Formula; System; Theory; Mn off-site displacement Δr [Å]
alpha-gallium oxide; substitutional Mn impurity at the Ga site (MnGa), charge state +1, 3 unpaired electrons; r2SCAN; 0.12